First-principles data

Q: What does r²SCAN + spin-orbit coupling give for positive charge carriers (holes) in weberite-type TaY3O7 (C222_1)?
A: The S at carrier concentration 1e+18 cm⁻³ and T = 900 K is 760 uV/K, the S at carrier concentration 1e+19 cm⁻³ and T = 900 K is 562 uV/K, the S at carrier concentration 1e+20 cm⁻³ and T = 900 K is 365 uV/K and the S at carrier concentration 1e+21 cm⁻³ and T = 900 K is 181 uV/K.

Task: estimate the hybrid DFT (HSE06) result for rutile NiF2 (P42/mnm).
Answer: ε_inf 2.45, index of refraction (n) 1.57, linear birefringence 0.034, normal-incidence reflectivity from ε_∞ 0.049 and electronic polarisability 2.61 Å³ per formula unit
Experimentally, NiF2 (P42/mnm) has a refractive index of 1.56.

Task: estimate the DFT (r2SCAN) result for ordered Sr0.75Ca0.25SnO3 (Pm).
Answer: n_b 1.991, n for E ∥ (θ = 12° from z, φ = 180° from x) 1.994 and n for E ∥ (θ = 78° from z, φ = 0° from x) 1.999

Q: What does DFT (r2SCAN) give for Sc2SeS2 (Immm)?
A: The average longitudinal optical (LO) phonon energy is 43 meV.